Within DFT (r2SCAN), FeB4 (space group Pnnm) (+3% uniaxial strain along [010]) is found to have a density of states within about 0.2 eV of the Fermi level of 0.312 states/eV per atom, an energy relative to the unstrained cell of 13.37 meV/atom and a uniaxial stress, positive in tension of 20.12 GPa.